At the r2SCAN meta-GGA level, Al4Zr12N9 (No. 189) shows an elastic shear modulus of 82 GPa and a Young's modulus of 214 GPa.
According to r2SCAN meta-GGA, La2InO2 (No. 139) has an elastic shear modulus of 31 GPa and a Young's modulus of 79 GPa.
According to r2SCAN meta-GGA, Al2GeC (No. 194) has an elastic shear modulus of 79 GPa and a Young's modulus of 197 GPa.
According to r2SCAN meta-GGA, CsB4O6 (R-3c) has an elastic shear modulus of 26 GPa and a Young's modulus of 66 GPa.
According to r2SCAN meta-GGA, PdIrO4 (No. 10) has an elastic shear modulus of 94 GPa and a Young's modulus of 244 GPa.
At the r2SCAN meta-GGA level, Ru3Ir (P63/mmc) shows an elastic shear modulus of 202 GPa and a Young's modulus of 509 GPa.
According to r2SCAN meta-GGA, LiCaAlN2 (No. 26) has an elastic shear modulus of 66 GPa and a Young's modulus of 166 GPa.
According to r2SCAN meta-GGA, TiNb3Al8 (No. 139) has an elastic shear modulus of 100 GPa and a Young's modulus of 241 GPa.
According to r2SCAN meta-GGA, Li6InN3 (No. 62) has an elastic shear modulus of 59 GPa and a Young's modulus of 141 GPa.
At the r²SCAN+rVV10 level, TlInS2 (No. 15) shows an elastic shear modulus of 10 GPa and a Young's modulus of 26 GPa.
At the r2SCAN meta-GGA level, Ba3Y4O9 (No. 155) shows an elastic shear modulus of 50 GPa and a Young's modulus of 131 GPa.
At the r2SCAN meta-GGA level, Pd9Au2Hg2InSb2 (Cmmm) shows an elastic shear modulus of 30 GPa and a Young's modulus of 84 GPa.
At the r2SCAN meta-GGA level, Pd3Au7 (No. 12) shows an elastic shear modulus of 31 GPa and a Young's modulus of 87 GPa.
According to r2SCAN meta-GGA, Zr2OsPd2Cd2 (No. 139) has an elastic shear modulus of 42 GPa and a Young's modulus of 112 GPa.
According to r2SCAN meta-GGA, KTh2Te2Se (No. 164) has an elastic shear modulus of 20 GPa and a Young's modulus of 52 GPa.
According to r2SCAN meta-GGA, Cd3GeTe4 (P-43m) has an elastic shear modulus of 4 GPa and a Young's modulus of 11 GPa.